formula & case & functional & remark & initial-state O 1s binding-energy shift (relative to its element's mean in the defect-free film) [eV] & initial-state O 1s binding-energy shift (relative to the same atom without the defect) [eV] \\
\hline
a-InGaZnO4 (cooling rate 3 K/ps) & O atom (bonded to 1 In, 1 Ga and 1 Zn; 3.33 Å from the defect) at an O vacancy holding one H (charge -1; as H on metal; the missing O was bonded to 2 In and 1 Zn; nearest metals Zn at 1.4 Å, Ga at 1.5 Å, In at 2.4 Å, Zn at 2.9 Å and Zn at 3.5 Å) & r²SCAN & not checked against measurements; a learned potential made the glass; metals trap two of the electrons, and in HSE06 such forms are almost never as stable as charge +1; without the cell's charged background, about 0.2 eV higher per unit of positive charge; with the core hole its sign may differ & -0.26 & -0.11 \\